With r2SCAN, we obtain for a-InGaZnO (In:Ga:Zn = 3:1:2) with one O atom replaced by N (at the position of a host O atom formerly bound to In (2.08 Å), In (2.09 Å) and In (2.12 Å)) (remark: a learned potential made the glass; not checked against measurements, and a related check on crystals missed; one site in one model; in a larger cell the conduction band may take its electrons) a (-1/+1) defect level above the top of the valence band of 0.67 eV.